Computed values

Within scalar-relativistic ωB97M-V, an isolated Ge⁰–Cd⁰ atom pair (most stable electronic state found within the spin-unrestricted approach) (remark: the basis may hold a barely bound electron too tightly; unlike r2SCAN's) is found to have a difference between the numbers of majority- and minority-spin electrons at 0.35 Å of 2.

Within r2SCAN-D4//ωB97X-D3(BJ), the gas-phase negative-ion formation process NbBr + e⁻ → Br + Nb⁻ (remark: not checked against measurements; includes a large, rough spin-orbit shift; an atom's spin-orbit lowering may be too small) is found to have a thermodynamic threshold energy at 0 K of 3.45 eV.